With hybrid DFT (HSE06), we obtain for SrBa₂TeO₆ in R3̄ a heat of formation of -2.4 eV atom⁻¹.
Calculations on Nb₃CuO₈ in P1̄ (temperature: 300) with Boltzmann equation in r2SCAN yield an average κ_L at 300 K (BTE, r2SCAN) of 5.70 W/mK, a κ_lat along the lowest-conductivity axis (T = 300 K, r²SCAN) of 2.63 W/mK, a r2SCAN anisotropy ratio (max/min) of the lattice thermal conductivity κ_L at 300 K of 3 and a proportion of κ_L due to wave-like phonon tunnelling at 300 K (Boltzmann equation, r2SCAN) of 10.30 %.
With DFT (r2SCAN), we obtain for Se₆S₂ in P2₁/c a bulk modulus of 6 GPa.
With DFT (r2SCAN), we obtain for ZnAg₂SiO₄ in P2₁/c a heat of formation of -1.6 eV atom⁻¹.
Calculations on the (111) surface of Ru₂ScSb in Fm3̄m with DFT-PBEsol yield an E_vac − E_F of 3.1 eV.
Calculations on the (112̄0) surface of AlCo₄Mn₂Si in R3̄m with DFT (r2SCAN) yield an E_vac − E_F of 4.8 eV.
Calculations on OsCuRb₂O₆ in I4/mmm with r2SCAN+U yield a largest atom-resolved magnetic moment of 0.71 μB, a magnetization of 0.00 T and a lowest energy among non-FM spin configurations, referenced to FM of -40.1 meV per magnetic atom.
Calculations on Nb₃Ti₃Fe₂Ba₇KO₂₄ in R3m with r2SCAN+U yield a bulk modulus of 136 GPa.
With r2SCAN+U, we obtain for V₂La₅O₁₂ in C2 a mean free path at which the normalized cumulative κ_ph reaches 0.5 at 300 K in r²SCAN+U BTE calculations of 17.4 nm and a four-phonon scattering fraction for heat-carrying modes at 300 K from the Boltzmann transport equation with r2SCAN+U of 18.5 %.
With r2SCAN+rVV10, we obtain for Si₃C in P4̄m2 a heat of formation of 0.2 eV atom⁻¹.
Calculations on BiZn₂Sb₃ in P2₁/c with r2SCAN's bands fitted to HSE06's (with spin-orbit coupling) yield a band gap used in the calculation (HSE06 with spin-orbit coupling) of 0.44 eV.
With r2SCAN+rVV10, we obtain for MgP₄ in P2₁/c a maximum acousto-optic figure of merit M_2 for longitudinal waves of 22.95 10⁻¹⁵ s³/kg, a max. Brillouin FOM (n⁷p²/ρv) of 2425 10⁻⁹ m² s/kg, a pressure dependence of the mean index of refraction d⟨n⟩/dP of 18.97 10⁻³ per GPa and a stress-optical constant C_max of 19.34 per TPa.
Calculations on Fe₃O₈ in R3̄m with r2SCAN, for the best-conducting or the mean polarisation (remark: above a zero of ε1 at 0.45 eV that is too damped to count) yield a lowest plasmon resonance energy (max-conductivity or avg. polarization) of 15.01 eV.
With DFT (r2SCAN), we obtain for orthorhombic RhGe (spin-orbit: if heavy) a logarithmic average phonon frequency ω_log in r2SCAN, including any spin-orbit correction of 11.1 meV, a defect-free London length λ_L calculated with r2SCAN, including the spin-orbit correction if any of 60 nm, a clean-limit coherence length (r2SCAN, with any SOC correction) of 190 nm, a r2SCAN pairing gap variation over the Fermi surface, with spin-orbit correction if any of 69 %, a λ⟨ω²⟩ (r2SCAN, with any SOC correction) of 150 meV² and a clean-limit depairing current density of 15 MA/cm².
Calculations on VH in Cccm with DFT (r2SCAN) yield a heat of formation of -0.3 eV atom⁻¹.
With DFT (r2SCAN), we obtain for the (511) surface of cubic CdO2 in Pa-3 (remark: may be polar) a specific surface energy of 0.8 J/m².